Simulation summary

## Fe$_{2}$PtNi in #47, (110) slab, 6.4 Å thick film
GGA-PBEsol results
mean nearest-neighbour distance: 2.479 angstrom
slab thickness between the outermost nuclei: 4.285 angstrom
minimum atomic pair distance r$_{min}$: 2.439 angstrom

## In$_{2}$AlAsSb$_{2}$ in #156
GGA-PBE results
lattice constant a: 4.495 angstrom
unit cell dimension c: 10.97 angstrom
crystal density: 4.973 g/cm^3
mean nearest-neighbour distance: 2.674 angstrom
minimum atomic pair distance r$_{min}$: 2.481 angstrom

## Hf$_{2}$Ti$_{4}$C$_{3}$N$_{3}$ in #5, B on the N site (B$_{N}$) (site 2 of 3), substituted fraction x = 1/9
GGA-PBE results
DOS within ~0.4 eV of E$_{F}$: 0.290 states/eV per atom

## ordered In$_{0.5}$Ga$_{0.5}$As in #156, (11-20) slab, 4.2 Å thick film
optB88-vdW results
remark: doubtful: it includes the strain energy of another functional's geometry
surface energy per unit area: 0.50 J/m^2

## ScVSi$_{2}$S$_{2}$ in #99, In on the Si site (In$_{Si}$), substituted fraction x = 1/8
r²SCAN results
DOS within ~0.4 eV of E$_{F}$: 0.315 states/eV per atom
spin polarisation near the Fermi level: 25.52 %
largest atomic spin magnetic moment: 1.638 μ_B

## Al2SeS, sheet
GGA-PBE results
remark: doubtful
harmonic mean of the directional hole effective masses: 3.321 m0

## WRuO$_{4}$ in #65, (100) slab, 10.2 Å thick film
PET-OMAD-S (machine-learned potential) results
surface energy per unit area: 1.64 J/m^2

## Mg$_{2}$Zn$_{4}$S$_{3}$Te$_{3}$ in #8, (010) slab, 18.5 Å thick film
GGA-PBEsol results
electron affinity: 3.92 eV

## sodium orthovanadate in #121, Zr on the vanadium site (Zr$_{V}$), substituted fraction x = 1/4
PBE+U results
net spin magnetisation per cell: 1 μ_B
largest atomic spin magnetic moment: 0.163 μ_B

## CoNiAl$_{2}$ in #44, neutral Co-site vacancy (V$_{Co}$) (site 3 of 3), 24-atom host supercell
GGA-PBE results
mean outward NN displacement Δr around the defect: -0.050 angstrom
max. displacement of host atoms: 0.072 angstrom

## ordered Sn$_{0.5}$Ge$_{1.5}$PbSe$_{3}$, free-standing 2D crystal
GGA-PBE results
remark: doubtful
VBM depth below vacuum: 5.21 eV

## WAsBr in #186, free-standing 2D crystal, 1L
LDA results
remark: doubtful
electron affinity: 5.38 eV

## Ti3Co3Ge2Si in P3, Sb substituting for Ge (next to 3 Co and 6 Ti), 1 in 6
MACE-MPA-0 (machine-learned potential) results
ΔE$_{sub}$: 0.94 eV

## TaW$_{2}$ in #69, (001) slab, 6.7 Å thick film
r²SCAN results
DOS within ~0.2 eV of E$_{F}$: 0.805 states/eV per atom

## Ge$_{2}$SiN$_{4}$ in #11
MACE-MPA-0 (machine-learned potential) results
V/N: 11.9 Å^3/atom

## rhombohedral Bi2Se3 in R-3m
HSE results
calculated minimum direct band gap: 0.586 eV
experiment: band gap = 0.27 eV (tetradymite, 298 K)